| Crystal | Space group | Functional | Electronic permittivity by r2SCAN | observed |
|---|---|---|---|---|
| Rb₂CuVS₄ | Fddd | r2SCAN | 4.36 | - |
| MgBeSn₂P₄ | I4̄ | r2SCAN | 9.18 | - |
| Ag₂BeGeS₄ | I4̄ | r2SCAN | 6.49 | - |
| CdAlSbS | R3m | r2SCAN | 7.65 | - |
| 1:2 ordered perovskite barium calcium niobate | - | r2SCAN | 4.41 | - |
| Mg2V2O7 | C2/c | r2SCAN | 3.36 | - |
| orthorhombic-I zirconium(IV) oxide | - | r2SCAN | 5.08 | ZrO2 (phase not stated): electronic permittivity 4.8 (from refractive index squared) |
| SrCu₂GeS₄ | P3₂21 | r2SCAN | 6.97 | - |
| Cd₂GeSiP₄ | I4̄ | r2SCAN | 10.20 | - |
| wurtz-stannite Li₂CdGeS₄ | - | r2SCAN | 4.58 | - |
| Rb₁₆Li₇CuAl₈H₄₈ | C2/m | r2SCAN | 3.03 | - |
| LaSi₃N₅ | P2₁2₁2₁ | r2SCAN | 4.98 | - |
| pyrite-type zinc diselenide | Pa3̄ | r2SCAN | 10.22 | - |
| GaAlSe₃ | Cc | r2SCAN | 6.29 | - |
| Sr₃AlAs₃ | Cmce | r2SCAN | 7.70 | - |
| α-strontium metatantalate | - | r2SCAN | 4.47 | - |